{"compound": "Bi₄O₄Se₃", "space_group": "Amm2", "method": "r2SCAN", "computed band-gap energy [eV]": 0.91}
{"compound": "V₄CuO₁₁(111) slab", "space_group": "Cm", "method": "r2SCAN+U+rVV10", "surface energy per unit area [J/m²]": 0.69}
{"compound": "Ga3SbTe3", "space_group": "Cm", "method": "HSE06", "computed smallest valence-to-conduction band separation at the same k-point [eV]": 0.75}
{"compound": "AuRh₂Hf", "space_group": "P4/mmm", "method": "r2SCAN", "bulk modulus [GPa]": 219}